DFT results

compound & symmetry & system & theory & result \\
\hline
CsHg2 & Imma, orthorhombic & - & r2SCAN+rVV10 & E_f -0.3 eV atom⁻¹ \\
Sc4AgZn3(103) surface & P4/mmm, tetragonal & - & DFT-r2SCAN & work function φ 3.7 eV \\
Fe2Ni & Cmcm, orthorhombic & - & DFT-r2SCAN & modulus of rigidity 67 GPa; Young's modulus 179 GPa \\
Cu2ZnSiTe2S2 & C2, monoclinic & - & DFT-r2SCAN & electron DOS mass 0.20 m₀; hole DOS mass 1.74 m₀; smallest vertical gap to the next band up among states near the conduction band edge 0.55 eV; electron effective mass in the lightest direction 0.18 m₀; effective electron mass m_n* in the direction of largest mass 0.22 m₀; energy separation between the CBM and the opposite-spin conduction band edge 0.00 eV \\
PbCuPdSe3 & P2_12_12_1, orthorhombic & - & DFT-r2SCAN & calculated energy band gap 0.0 eV \\
Pd3Cu3Ga2 & Pmmm, orthorhombic & - & DFT-r2SCAN & modulus of rigidity 59 GPa; Young's modulus 157 GPa \\
In2Te2Se & Cc, monoclinic & neutral selenium vacancy & r2SCAN+rVV10 & vacancy-induced Δμ_tot 0.00 μB \\
AsIO5 & Cc & - & DD-r2SCANH with spin-orbit coupling & calculated energy band gap 4.8 eV \\